amorphous HfO2 with 6.7 OH per nm², reaction [C6H4FN]H* + Hf(NMe2)4 → [C6H4FN]Hf(NMe2)3* + HNMe2 (Hf(NMe2)4 = tetrakis(dimethylamido)hafnium) at a full inhibitor layer of FC6H4NH2 (bound by FC6H4NH2 + OH* → C6H5NF* + H2O; 3.3 per nm²), 1.19 nm² cell by HSE06-D3(BJ)//r²SCAN+rVV10 (remark: not checked against measurements; one patch of a glass that a learned potential made; other bonds change too) -> reaction energy (from the separated reactants to the adsorbed products) 0.39 eV, reaction energy (from the separated reactants to the separated products) 0.25 eV